DFT results

warwickite MgScO<sub>4</sub>B by r2SCAN meta-GGA → average volume per atom 10 Å³ per atom
Ag2InAlSe4 (I-4) by r2SCAN meta-GGA → density 5.31 g cm⁻³, signed distance to the hull of all other phases (positive above) 1 meV per atom, cohesive energy per atom 3.37 eV per atom